We ran r2SCAN0 on potassium wolframate (K2WO4) in C2/m and found that its theoretical Eg (direct) is 7.53 eV.